Computed values

Task: estimate the HSEsol result for a (010) slab of V3WRu2 (about 13 Å thick ({110} on the underlying cubic axes)).
Answer: E_vac − EF 5.02 eV

Q: What does PBEsol give for a Ta2Nb(10-10) slab (space group P-3m1, trigonal) (8.0 Å film)?
A: The E_vac − EF is 3.97 eV.

Q: What does PBEsol give for a VGaO3(110) slab (space group Cmcm, orthorhombic) (9.0 Å film) (remark: not the ground state)?
A: The E_vac − EF is 4.62 eV.

Task: estimate the PBEsol result for a (110) slab of TiIrO4 (about 9 Å thick ({100} on the underlying tetragonal axes), with S for the outermost O).
Answer: E_vac − EF 6.07 eV

Task: estimate the r²SCAN result for a SnCdSe2(110) slab (space group P4/mmm, tetragonal) (8.7 Å film).
Answer: E_vac − EF 4.11 eV

Q: What does HSE06 give for a WPt5(100) slab (space group Cmmm, orthorhombic) (7.8 Å film)?
A: The E_vac − EF is 5.37 eV.

Q: What does MS0 give for a CaPdMnGe2(100) slab (space group I-4m2, tetragonal) (4.1 Å film)?
A: The E_vac − EF is 3.51 eV.

Task: estimate the HSE06 result for a CaScHf2N4(110) slab (space group Imma, orthorhombic) (6.9 Å film).
Answer: E_vac − EF 1.86 eV

Task: estimate the PBEsol result for a Ta2Ru5As(100) slab (space group Pbam, orthorhombic) (13.5 Å film).
Answer: E_vac − EF 4.30 eV

Q: What does PBEsol give for a Sr2CaAu(010) slab (space group Pnma, orthorhombic) (5.2 Å film)?
A: The E_vac − EF is 2.44 eV.

Task: estimate the PBEsol result for a RbO8(100) slab (space group C2/m, monoclinic) (7.0 Å film).
Answer: E_vac − EF 4.88 eV

Q: What does PBEsol give for the (100) surface of MgPtGa3 (space group I4mm) (7.6 Å film)?
A: The E_vac − EF is 3.84 eV.

Q: What does PBEsol give for an Y4ScCu5(101) slab (space group P4/mmm, tetragonal) (13.3 Å film)?
A: The E_vac − EF is 3.49 eV.

Q: What does PBEsol give for a (001) film of FeF2 (about 10 Å thick, with H for the outermost F)?
A: The E_vac − EF is 4.41 eV.

Q: What does r2SCAN+SOC give for a RhInBi(110) slab (space group F-43m, cubic) (6.8 Å film)?
A: The E_vac − EF is 4.34 eV.

Q: What does r²SCAN give for the (110) surface of MnFeGa (space group I4mm) (7.3 Å film) (remark: doubtful)?
A: The E_vac − EF is 4.06 eV.

Task: estimate the PBEsol result for a Co2Sn3(0001) slab (space group P6_3/mmc, hexagonal) (12.6 Å film).
Answer: E_vac − EF 4.22 eV

Task: estimate the PBEsol result for a Fe4Ge(110) slab (space group I4/m, tetragonal) (13.1 Å film).
Answer: E_vac − EF 4.42 eV

Q: What does PBEsol give for a La4Ag3Cu(110) slab (space group P4/mmm, tetragonal) (7.8 Å film)?
A: The E_vac − EF is 3.01 eV.

Q: What does MS0 give for the (100) surface of CuSn4 (space group P4/nbm) (12.6 Å film) (remark: doubtful: the cells may differ in a second way, such as a distortion that only some of them made, so their differences needn't come from the stated change)?
A: The E_vac − EF is 4.17 eV.

Q: What does r²SCAN give for the (100) surface of CaRuCuSi2 (space group I-4m2) (9.9 Å film)?
A: The E_vac − EF is 4.02 eV.

Task: estimate the SOGGA result for the (110) surface of NiAl4 (space group I4/mmm) (3.9 Å film).
Answer: E_vac − EF 4.48 eV

Q: What does LDA give for a TaRh(101) slab (space group P4/mmm, tetragonal) (9.1 Å film) (remark: doubtful: the cells may differ in a second way, such as a distortion that only some of them made, so their differences needn't come from the stated change)?
A: The E_vac − EF is 4.93 eV.

Task: estimate the HSE06 result for a TiV4Cr(010) slab (space group C2/m, monoclinic) (10.4 Å film).
Answer: E_vac − EF 4.71 eV